Computed values

Crystal & Case & Functional & Remark & Core-level Rh 3d5/2 binding energy (from the Fermi level, calibrated to one measured line) [eV] & Core-level Rh 3d5/2 binding-energy shift (relative to the substrate's own line) [eV] \\
\hline
bare Rh(111) surface & surface Rh atom (bonded to 9 Rh, and to O of the adsorbate; 0.1 Å above the adsorbate-free surface's top heavy atom) beside intact adsorbed H2O2, surface coverage 1.01 nm⁻² & RPBE ΔSCF on r²SCAN+rVV10 geometries & at best metastable, as a reacted form is lower & 307.03 & -0.19 \\